Simulation summary

crystal	symmetry	system	method	remark	formation enthalpy [eV]
ordered W<sub>0.625</sub>Mo<sub>0.375</sub>	Pmm2	neutral W<sub>Mo</sub> defect (next to 4 Mo and 4 W), 32-atom supercell, W-rich conditions	r²SCAN	-	-0.01
ZrCoSi3	Cmmm	neutral Co vacancy, 50-atom cell, from the pure elements	LDA	doubtful: it includes the strain energy of another functional's geometry	1.81
CuBSSe	I2<sub>1</sub>2<sub>1</sub>2<sub>1</sub>	neutral S<sub>B</sub> defect, 32-atom cell, chemical potentials of the pure elements	PET-OMat-S (machine-learned potential)	-	2.76
NpCuPO	P4/nmm	neutral Vac<sub>Np</sub> defect, 32-atom cell, chemical potentials of the pure elements	LDA	-	4.04
CaY<sub>2</sub>Al<sub>9</sub>	R-3m	neutral Y<sub>Al</sub> defect (site 2 of 3), 48-atom cell, chemical potentials of the pure elements	PBEsol	-	-0.01
ordered Ta<sub>0.5</sub>Nb<sub>2.5</sub>Ir	P-4m2	neutral Nb<sub>Ir</sub> defect, 32-atom cell, chemical potentials of the pure elements	HSE06	doubtful: it includes the strain energy of another functional's geometry	2.29
Ca<sub>3</sub>Au<sub>2</sub>Zn<sub>9</sub>	C2/m	neutral Vac<sub>Zn</sub> defect (9-fold site), 28-atom cell, chemical potentials of the pure elements	r²SCAN	-	0.77
Zr5Pb3P	P63/mcm	neutral Zr vacancy (8-fold site), 36-atom cell, from the pure elements	BEEF-vdW	doubtful: it includes the strain energy of another functional's geometry	1.70
NbWS<sub>4</sub>	R3m	neutral W<sub>Nb</sub> defect (site 2 of 2), 36-atom cell, chemical potentials of the pure elements	optB88-vdW	doubtful: it includes the strain energy of another functional's geometry	0.56
Pt<sub>4</sub>PdS<sub>8</sub>	R-3m	neutral Pd<sub>i</sub> defect, 26-atom cell, chemical potentials of the pure elements	PBEsol	-	-0.17
Hf2AlN MAX phase	P63/mmc	neutral Al-on-Hf antisite, 32-atom cell, from the pure elements	r2SCAN+SOC	doubtful: it includes the strain energy of another functional's geometry	2.24
BaPbCl4	P4/mmm	neutral Cl vacancy, 24-atom cell, from the pure elements	r²SCAN	-	3.87